First-principles data

With r2SCAN+rVV10, we obtain for MnSn₄ [I4/mmm] a L* colour parameter of 84, a lowest of the three principal plasma energies of 6.23 eV and a localised surface plasmon Q factor (−ε1/ε2) for 1550 nm light of 1.21.